Within r2SCAN meta-GGA, an extra Co atom in borophosphosilicate glass with three B and two P to 14 Si (Fermi level at mid-gap) (remark: not checked against measurements; the glass is a bond-switching model) is found to have a lowest-energy charge state of 1 e.
Substitutional Sn on the Si site at the Si core of a Lomer dislocation in SiC (space group F-43m, No. 216) (Burgers vector 1/2⟨110⟩, line along ⟨110⟩, glide plane (001), core structure: 5/7 ring, one defect per 12.3 Å of line) was studied in HSE06 on r2SCAN geometries (remark: not checked against measurements; the crystal between the cell's cores is strongly sheared), where its ground-state charge of the core-segregated defect with EF at the middle of the band gap equals 0.00 e and its lowest-formation-energy charge state in the bulk crystal, EF at midgap equals 0.00 e.
an extra tungsten atom in a bond-switched, ordinary-density glassy SiO2 model (Fermi level at the middle of the band gap) was studied in DD-PBE0 on r2SCAN geometries (remark: not checked against measurements; the glass is a bond-switching model; no lower charge was tried), where its lowest-energy charge state equals 2 e.
Within r2SCAN meta-GGA, an extra Ni atom in amorphous ZrSiO4 (Fermi level at mid-gap) (remark: not checked against measurements; a learned potential made the glass) is found to have a lowest-energy charge state of 2 e.
Within HSE06 on r2SCAN geometries, an extra Zn atom in amorphous MgSiO3 (Fermi level at mid-gap) (remark: not checked against measurements; a learned potential made the glass) is found to have a lowest-energy charge state of 2 e.
an added Ir atom in a-GeSe (Fermi level at the middle of the band gap) was studied in PBEsol on r2SCAN geometries (remark: not checked against measurements; a learned potential made the glass), where its lowest-energy charge state equals 1 e.
Within r2SCAN meta-GGA, an added Li atom in a-GeSe (Fermi level at the middle of the band gap) (remark: not checked against measurements; a learned potential made the glass) is found to have a lowest-energy charge state of 1 e.
an added La atom in a-CaMgSi2O6 (Fermi level at the middle of the band gap) was studied in r2SCAN+rVV10 on r2SCAN geometries (remark: not checked against measurements; a learned potential made the glass), where its lowest-energy charge state equals 3 e.
Within r2SCAN+rVV10 on r2SCAN geometries, an added nickel atom in amorphous SiOₓ at x = 1.75 (Fermi level at the middle of the band gap) (remark: not checked against measurements; the glass is a bond-switching model) is found to have a lowest-energy charge state of 0.00 e.
Y on Ga's site at the threading edge (a-type) dislocation in GaN (space group P63mc) (Burgers vector 1/3⟨11-20⟩, line along [0001], glide plane (1-100), core structure: 5/7 ring, one defect per 10.4 Å of line) was studied in HSE06 on r2SCAN geometries (remark: not checked against measurements), where its equilibrium charge state q at the dislocation core for EF = E_VBM + 51% of Eg equals 0.00 e, its lowest-formation-energy charge state in the bulk crystal, EF − EV = 51% of Eg equals 0.00 e, its charge transition level ε(0/-1) at the dislocation core, relative to the bulk VBM equals 2.34 eV and its charge transition level ε(-1/-2) at the dislocation core, relative to the bulk VBM equals 2.71 eV.
Within DD-PBE0 on r2SCAN geometries, a single Ag interstitial in amorphous SiO2 containing one OH group for every six Si atoms (Fermi level at the middle of the band gap) (remark: not checked against measurements; the glass is a bond-switching model) is found to have a lowest-energy charge state of 1 e.
Ag interstitial in carbon-doped oxide (SiCOH) with CH3:Si = 2:3 (Fermi level at the middle of the band gap) was studied in r2SCAN+rVV10 on r2SCAN geometries (remark: not checked against measurements; the glass is a bond-switching model), where its lowest-energy charge state equals 1 e.
an added Ti atom in a-Si4O5N2 (Fermi level at the middle of the band gap) was studied in r2SCAN meta-GGA (remark: not checked against measurements; a learned potential made the glass; no lower charge was tried), where its lowest-energy charge state equals 0.00 e.
In dopant replacing Si at the Frank partial bounding an intrinsic stacking fault in Si (space group Fd-3m, No. 227) (Burgers vector 1/3⟨111⟩, line along ⟨110⟩, fault plane (111), core structure: 5/7 ring, with every atom fourfold, one defect per 15.4 Å of line) was studied in HSE06 on r2SCAN geometries (remark: not checked against measurements), where its ground-state charge of the core-segregated defect with EF at the middle of the band gap equals 1 e, its lowest-formation-energy charge state in the bulk crystal, EF at midgap equals -1 e, its charge transition level ε(+1/-1) at the dislocation core, relative to the bulk VBM equals 0.64 eV and its ε(0/-1) − E_VBM in the bulk equals 0.13 eV.
Cd on Ga's site at the Ga core of the 30° Shockley partial in GaAs (space group F-43m) (Burgers vector 1/6⟨112⟩, line along ⟨110⟩, glide plane (111), core structure: glide set, with its core atoms paired along the line, one defect per 16.0 Å of line) was studied in HSE06 on r2SCAN geometries (remark: not checked against measurements), where its ground-state charge of the core-segregated defect with EF at the middle of the band gap equals 1 e and its lowest-formation-energy charge state in the bulk crystal, EF at midgap equals -1 e.
Substitutional Sn on the In site at the In-core 30° Shockley partial in InP (space group F-43m, No. 216) (Burgers vector 1/6⟨112⟩, line along ⟨110⟩, glide plane (111), core structure: glide set, with its core atoms paired along the line, one defect per 16.7 Å of line) was studied in HSE06 on r2SCAN geometries (remark: not checked against measurements), where its equilibrium charge state q at the dislocation core for EF = E_VBM + 65% of Eg equals 1 e and its lowest-formation-energy charge state in the bulk crystal, EF − EV = 65% of Eg equals 1 e.